Within hybrid DFT (HSE06), interstitial Ar in rutile titania (remark: the guest may have taken a host atom's site) is found to have a distance from the Ar atom to its nearest neighbour, Ti (charge +2) of 2.42 Å.